Al4PAs3 [R3m] by r²SCAN (remark: doubtful: it includes the strain energy of another functional's geometry) => formation energy -0.7 eV per atom
zinc-blende AlP [F-43m], +0.75% shear strain between [110] and [001] by PBE0 => theoretical smallest direct gap 5.077 eV [observed: unstrained AlP (F-43m): smallest direct gap 3.6 eV (298 K)]
SnGeSi2O8 [Immm], at 12 GPa by rigid-ion Morse (force field) => volume 9 Å³ per atom
WMo [Cmmm] by WC => density of states within about 0.2 eV of the Fermi level 0.542 states/eV per atom
SrLa2SnO6 [P2_1/c] by SevenNet-0 (machine-learned potential) => bulk modulus 83 GPa
NbCo2NiSi2 [Pmn2_1] by PBE => density of states within about 0.4 eV of the Fermi level 0.758 states/eV per atom
YCu4Al8 [I4/mmm], +2% biaxial strain in the (100) plane, other dimensions held by PBE => mean distance to the nearest neighbour 2.659 Å, shortest distance from Y to its first shell of neighbours 3.064 Å, longest distance from Y to its first shell of neighbours 3.410 Å
HfZrTiGeO8 [I-4], +0.75% uniaxial strain along [001] by PBEsol => mean transverse strain -0.163 %